Calculated properties

We ran GGA-PBE on rock salt tin selenide [Fm-3m] ((110)-plane biaxial strain: -2.4%) and found that its strain energy E_s is 10.11 meV/atom and its mean in-plane stress (negative in compression) is -2.500 GPa. When Mo4S3Se5 [P3m1] ((0001)-plane biaxial strain: +0.8%) is calculated with GFN1-xTB (tight binding) (remark: doubtful: it relaxed to a cell whose proportions differ from the given one's by over 8%), the mean atomic volume is 19.6 Å³ per atom. We ran PET-OMat-S (machine-learned potential) on CrFeO3 [R32] (+0.75% biaxial strain in the (11-20) plane) and found that its mean atomic volume is 10.5 Å³ per atom. When ZnPbO2 [P4mm] (-2% uniaxial strain along [100]) is calculated with LDA (remark: doubtful), the orientationally averaged effective hole mass (harmonic average) is 0.683 m0.